DFT results

Ruddlesden-Popper Ca5Zr4O13, stress-free, space group Cmc21, the ideal Ruddlesden-Popper cell's axes a ≤ b / r²SCAN+rVV10 (remark: not checked against measurements) / average M–X–M angle between connected octahedra: 145.3 deg / max. cell-angle deviation from 90°: 1.9 deg
Ruddlesden-Popper Sr5Sn4O13, stress-free, space group Cmc21, the ideal Ruddlesden-Popper cell's axes a ≤ b / DFT (LDA) (remark: not checked against measurements) / average M–X–M angle between connected octahedra: 156.6 deg / max. cell-angle deviation from 90°: 0.1 deg